Computed values

| formula | space group | system | functional | W solution enthalpy [eV] | solution energy of W at the solubility limit [eV] | ΔV_rel(W) [Å³] |
|---|---|---|---|---|---|---|
| AlHf4N3 | P6_3/mmc, no. 194 | W in dilute solid solution | DFT-r2SCAN | 1.50 | 1.53 | 0.6 |
| Zr2CN | R-3m, no. 166 | W in dilute solid solution | DFT-r2SCAN | 0.97 | 1.32 | -4.7 |
| Ti6GaC | R-3, no. 148 | W in dilute solid solution | DFT-r2SCAN | 0.50 | 0.61 | 1.8 |
| Ni7PdSi8 | P-1 | dilute W solute | DFT-r2SCAN | 0.73 | 1.46 | 2.2 |
| Hf3Zr2N4 | C2/m, no. 12 | W in dilute solid solution | DFT-r2SCAN | 2.40 | 2.55 | -5.3 |
| Ti2Si | I4/mcm, no. 140 | W in dilute solid solution | DFT-r2SCAN | 0.40 | 0.50 | -3.1 |
| Ti5N2 | C2/c, no. 15 | W in dilute solid solution | DFT-r2SCAN | 0.86 | 0.97 | -1.7 |
| HfZrC2 | P4/mmm, no. 123 | W in dilute solid solution | DFT-r2SCAN | -0.21 | 0.14 | -7.3 |
| Sc3Hf5N8 | R-3m, no. 166 | W in dilute solid solution | DFT-r2SCAN | 1.45 | 1.45 | -3.7 |
| alpha-pentatantalum trisilicide | I4/mcm, no. 140 | W in dilute solid solution | DFT-r2SCAN | -0.46 | -0.25 | -2.7 |
| VB3 | C2/m, no. 12 | W in dilute solid solution | DFT-r2SCAN | -1.05 | 0.20 | 3.3 |
| α-niobium subcarbide | Pnma, no. 62 | W in dilute solid solution | DFT-r2SCAN | 0.26 | 0.26 | -3.0 |
| MgNiSi2 | P21/m | dilute W solute | DFT-r2SCAN | 1.52 | 2.34 | 11.0 |
| HfTiC2 | R-3m, no. 166 | W in dilute solid solution | DFT-r2SCAN | -0.83 | -0.20 | -0.9 |